According to r2SCAN, Sc3AsTe3 (space group I4132) has a K_0 of 50 GPa.